DFT-HSE06 predicts that IrCoCuAl [F-43m] has a total magnetic moment per atom of 0.43 Bohr magnetons per atom. r2SCAN+rVV10 gives the (0001) face of Cu1 Fe1 O3 [R-3] (9.1 Å slab) (remark: not the ground state) a total magnetic moment per atom of 0.60 Bohr magnetons per atom. DFT-PBEsol predicts that the (010) surface of Tb2Mo3Si4 [P21/c] (13.7 Å film) has a total magnetic moment per atom of 1.32 Bohr magnetons per atom. DFT-HSE06 predicts that the (001) surface of IrCo8 [I4/mmm] (3.5 Å film) (remark: doubtful: the cells may be in different spin or electronic states, so their differences needn't come from the stated change) has a total magnetic moment per atom of 1.95 Bohr magnetons per atom. DFT (LDA) gives the (111) face of Al2 C1 Ti6 [Fm-3m] (18.9 Å slab) a total magnetic moment per atom of 0.00 Bohr magnetons per atom. r2SCAN+rVV10 predicts that the (101) face of Co3 Sc1 Ti2 [P4/mmm] (11.3 Å slab) (remark: doubtful) has a total magnetic moment per atom of 0.35 Bohr magnetons per atom. vdW-DF-cx predicts that Al2 Fe1 Mn4 V1 [P4/mmm] (remark: doubtful) has a total magnetic moment per atom of 0.63 Bohr magnetons per atom. SCAN+rVV10 predicts that Al1 O3 V1 [P21/m] (remark: not the ground state) has a total magnetic moment per atom of 0.40 Bohr magnetons per atom. PBEsol+U+SOC gives Be2 Ge1 O7 Pr2 [P-421m] (remark: not the ground state) a total magnetic moment per atom of 0.32 Bohr magnetons per atom. DFT-PBEsol predicts that Pt4Ni3Sn [I4/mmm] has a total magnetic moment per atom of 0.25 Bohr magnetons per atom. DFT-HSE06 predicts that As1 Np1 Te1 [P4/nmm] has a total magnetic moment per atom of 1.14 Bohr magnetons per atom. LDA+U gives a sheet of UNI [P4/nmm] (2 layers) a total magnetic moment per atom of 0.67 Bohr magnetons per atom. optB88-vdW predicts that Br2 Cs2 F2 I2 Ru1 [Fmmm] has a total magnetic moment per atom of 0.22 Bohr magnetons per atom. DFT-PBEsol predicts that the (11-20) face of F6 Fr1 Rh1 [R-3] (8.0 Å slab) has a total magnetic moment per atom of 0.25 Bohr magnetons per atom. DFT-r2SCAN gives the (100) face of Mn2 N1 P1 Y1 [Cmcm] (5.4 Å slab) a total magnetic moment per atom of 1.26 Bohr magnetons per atom. DFT-PBEsol gives the (010) face of C1 Fe2 Si2 Tb2 [C2/m] (3.9 Å slab) a total magnetic moment per atom of 1.63 Bohr magnetons per atom.